DFT results

cubic silicon carbide [F4̄3m] (in compression along [100], other stresses relaxed) was studied in r2SCAN meta-GGA, where its shortest Si-C distance (among the unstrained crystal's neighbours, at the highest stress) equals 1.87 Å and its longest Si-C distance (among the unstrained crystal's neighbours, at the highest stress) equals 1.87 Å.